First-principles data

PtFe2Ni in R-3m; MACE-MPA-0 (machine-learned potential); lowest ω_opt(Γ) (< 0 if imaginary) 64.12 cm-1
Ca2CdIBr5 in Cm, ε_[010] = -1.2%, uniaxial; PET-OMAD-S+D3(BJ) (machine-learned potential); energy relative to the unstrained structure 0.494 meV/atom; σ (uniaxial, tension positive) -0.448 GPa